DFT results

SiF3 on Ru/Si-terminated RuSi(110) (CsCl type) with 14.4 Si/nm² precoverage, slab cell with a surface area of 0.97 nm²; r2SCAN+rVV10//rev-vdW-DF2 (remark: the same calculation in rev-vdW-DF2 missed its lab check on clean surfaces); ΔE_f (vs. HF(g), SiH4(g), H2(g)): -4.39 eV; shift in adsorption energy vs. the clean surface (positive if weaker): 0.80 eV
CH2NC adsorbate on a Si/Ti-terminated (131) slab of C54-type TiSi2 (bulk axes a < b < c); RPBE//rev-vdW-DF2 (remark: the same calculation in rev-vdW-DF2 missed its lab check); ΔE_f (vs. CH4(g), NH3(g), H2(g)): 3.55 eV